Computed values

compound & theory & remark & result \\
\hline
Li(100)/HfB$_{12}$(100) stack & r²SCAN+rVV10 & - & ideal work of separation (W$_{sep}$) 3.11 J m⁻²; shortest nearest-neighbour distance across the interface 1.97 Å; contact potential across the interface -1.69 eV \\
ScS(100)/NiSi$_2$(110) stack & r²SCAN+rVV10 & - & ideal work of separation (W$_{sep}$) 1.63 J m⁻²; shortest nearest-neighbour distance across the interface 2.75 Å; contact potential across the interface -1.93 eV \\
NaF(100)/BeO$_2$H$_2$(001) stack & r²SCAN+rVV10 & - & ideal work of separation (W$_{sep}$) 0.422 J m⁻²; shortest nearest-neighbour distance across the interface 1.82 Å; interface dipole -1.19 eV \\
SrS(100)/TiNiSn(100) stack & r²SCAN+rVV10 & - & ideal work of separation (W$_{sep}$) 1.45 J m⁻²; shortest nearest-neighbour distance across the interface 2.42 Å; interface dipole -2.28 eV \\
KF(100)/CaTiO$_3$(010) stack & r²SCAN+rVV10 & - & ideal work of separation (W$_{sep}$) 1.62 J m⁻²; shortest nearest-neighbour distance across the interface 2.11 Å; interface dipole -2.68 eV \\
Hf$_5$Si$_3$(10$\bar{1}$0)/AlN(11$\bar{2}$0) stack & r²SCAN+rVV10 & this method failed a lab check: work of separation & ideal work of separation (W$_{sep}$) 3.00 J m⁻² \\
Fm-3m NaCl(100) on P41212 MgAs4(101) & r²SCAN+rVV10 & - & ideal work of separation (W$_{sep}$) 0.344 J m⁻²; shortest nearest-neighbour distance across the interface 2.49 Å; interface dipole -1.03 eV \\
BeTe(100)/SiS$_2$(010) stack & r²SCAN+rVV10 & - & ideal work of separation (W$_{sep}$) 0.374 J m⁻²; shortest nearest-neighbour distance across the interface 2.22 Å; interface dipole 2.27 eV \\
ZnO(10$\bar{1}$0)/CaSb$_2$O$_6$(10$\bar{1}$1) stack & r²SCAN+rVV10 & - & ideal work of separation (W$_{sep}$) 1.14 J m⁻²; shortest nearest-neighbour distance across the interface 1.96 Å; interface dipole -0.523 eV \\
Pt$_6$Si$_5$(001)/GeSe(100) stack & r²SCAN+rVV10 & this method failed a lab check: work of separation & ideal work of separation (W$_{sep}$) 1.18 J m⁻² \\
BaO(100)/MnO(100) stack & r²SCAN+rVV10 & - & ideal work of separation (W$_{sep}$) 0.683 J m⁻²; shortest nearest-neighbour distance across the interface 1.99 Å; interface dipole -1.08 eV \\
YGa$_2$(10$\bar{1}$1)/AlN(10$\bar{1}$0) stack & r²SCAN+rVV10 & this method failed a lab check: work of separation & ideal work of separation (W$_{sep}$) 1.69 J m⁻² \\